formula & space group & system & method & remark & result \\
\hline
orthorhombic Ta$_{2}$VMn$_{3}$Sn$_{2}$ & #38 & - & DFT (PBE) & doubtful: it includes the strain energy of another functional's geometry & ΔH$_{f}$ 0.15 eV per atom \\
tetragonal germanium arsenide (GeAs) & #107 & neutral vacant As site ($\mathrm{Va_{As}}$), As-rich environment, 32 atoms per supercell & PET-OMat-S (machine-learned potential) & - & formation energy 0.85 eV \\